Compound, System, Method, Remark, Adsorbed-product state energy with respect to the isolated reactants [eV]
amorphous HfO2 with 6.7 OH per nm², "reaction O-H* + HfCl4 → O-HfCl3* + HCl at a full inhibitor layer of imidazole (bound by imidazole + OH* → C3H3N2* + H2O; 3.3 per nm²), 1.19 nm² cell", ωB97M-V//r²SCAN+rVV10, not checked against measurements; one patch of a glass that a learned potential made, -1.30